Calculated properties

Cu deposited on Cu(111) by thermal ALD, [Cu(iPr-amd)]2 dose followed by B2H6 dose (doses: 10 Pa for 2 s then 100 Pa for 10 s, with 5 s purges, iPr-amd: N,N'-diisopropylacetamidinate) was studied in a mean-field microkinetic model on rev-vdW-DF2 (worse than guessing on published processes) (remark: this model missed its lab check; the precursor already loosens a ligand as it lands; the model has no sink for the precursor's carbon, so any that stays limits growth; self-limited growth; growth that counts as self-limited may still rise with the dose), where its net Cu GPC at 100 °C equals 27 atoms/nm².